DFT results

formula; symmetry; theory; result; observed
LiSrBi; Pnma; DFT (r2SCAN); high-frequency relative permittivity 9.94; -
RbTlBr4; I41/a; DFT (r2SCAN); "high-frequency relative permittivity 3.16; lowest zone-center optical phonon frequency 24 cm⁻¹; highest Γ-point phonon frequency including LO–TO splitting 199 cm⁻¹"; -
YB3O6; Pbcn; DFT (r2SCAN); high-frequency relative permittivity 3.09; -
Na2BaMgV2O8; P-3; DFT (r2SCAN); "high-frequency relative permittivity 3.27; lowest zone-center optical phonon frequency 67 cm⁻¹; highest Γ-point phonon frequency including LO–TO splitting 952 cm⁻¹"; -
ZrTiO4; Pc; DFT (r2SCAN); "high-frequency relative permittivity 5.65; lowest zone-center optical phonon frequency 39 cm⁻¹; highest Γ-point phonon frequency including LO–TO splitting 875 cm⁻¹; mean infrared-active phonon frequency 70 cm⁻¹"; -
KNbB2O6; Pmn21; DFT (r2SCAN); high-frequency relative permittivity 3.18; -
Rb2CuRhBr6; R-3; DFT (r2SCAN); high-frequency relative permittivity 9.34; -
Cs4MoO5; I4; DFT (r2SCAN); "high-frequency relative permittivity 3.26; lowest zone-center optical phonon frequency -59 cm⁻¹; highest Γ-point phonon frequency including LO–TO splitting 819 cm⁻¹"; -
Na2MgSnS4; I-42m; DFT (r2SCAN); "high-frequency relative permittivity 3.72; lowest zone-center optical phonon frequency 82 cm⁻¹; highest Γ-point phonon frequency including LO–TO splitting 391 cm⁻¹"; -
anti-Ruddlesden-Popper Ca4Sb2O; I4/mmm; DFT (r2SCAN); high-frequency relative permittivity 7.71; -
Li2TlSb; Fm-3m; DFT (r2SCAN); "high-frequency relative permittivity 41.54; lowest zone-center optical phonon frequency 48 cm⁻¹; highest Γ-point phonon frequency including LO–TO splitting 233 cm⁻¹; mean infrared-active phonon frequency 50 cm⁻¹"; -
Rh2O3(II)-type Al2O3; -; DFT (PBEsol); "high-frequency relative permittivity 3.44; lowest zone-center optical phonon frequency 204 cm⁻¹; highest Γ-point phonon frequency including LO–TO splitting 871 cm⁻¹; mean infrared-active phonon frequency 398 cm⁻¹"; Al2O3 (phase not stated): electronic permittivity = 3.1 (from n squared)
ZnInGaSe4; I-4; DFT (r2SCAN); "high-frequency relative permittivity 6.83; lowest zone-center optical phonon frequency 73 cm⁻¹; highest Γ-point phonon frequency including LO–TO splitting 267 cm⁻¹"; -
K2NiF4-type Ba2ZrO4; -; DFT (r2SCAN); "high-frequency relative permittivity 4.15; lowest zone-center optical phonon frequency 82 cm⁻¹; highest Γ-point phonon frequency including LO–TO splitting 643 cm⁻¹; mean infrared-active phonon frequency 123 cm⁻¹"; -
Ra2IBrF2; P4mm; DFT (r2SCAN); "high-frequency relative permittivity 3.19; lowest zone-center optical phonon frequency 56 cm⁻¹; highest Γ-point phonon frequency including LO–TO splitting 293 cm⁻¹"; -
KScO2; R-3m; hybrid DFT (HSE06); "high-frequency relative permittivity 3.39; lowest zone-center optical phonon frequency 125 cm⁻¹; highest Γ-point phonon frequency including LO–TO splitting 624 cm⁻¹"; -
NaAlSeS; Ima2; DFT (r2SCAN); high-frequency relative permittivity 4.67; -
CdC2O4; P21/c; DFT (r2SCAN); high-frequency relative permittivity 3.00; -
Rb2Sn2O3; R-3m; hybrid DFT (HSE06); "high-frequency relative permittivity 4.18; lowest zone-center optical phonon frequency 51 cm⁻¹; highest Γ-point phonon frequency including LO–TO splitting 735 cm⁻¹"; -
Li2(N3)Cl; C2/m; DFT (r2SCAN); "high-frequency relative permittivity 2.71; lowest optical phonon frequency 39 cm⁻¹; highest Γ-point phonon frequency including LO–TO splitting 2262 cm⁻¹; frequency of Li vibrating in phase with its periodic images 279 cm⁻¹"; -
P4S; Amm2; DFT (r2SCAN); "high-frequency relative permittivity 5.42; lowest zone-center optical phonon frequency 47 cm⁻¹; highest Γ-point phonon frequency including LO–TO splitting 481 cm⁻¹"; -
CuInGeS4; I-4; DFT (r2SCAN); high-frequency relative permittivity 7.12; -
Pb(BF4)F; Cm; DFT (r2SCAN); "high-frequency relative permittivity 2.44; lowest zone-center optical phonon frequency 65 cm⁻¹; highest Γ-point phonon frequency including LO–TO splitting 1160 cm⁻¹; mean infrared-active phonon frequency 77 cm⁻¹"; -
RbGeICl2; Cm; DFT (r2SCAN); high-frequency relative permittivity 5.08; -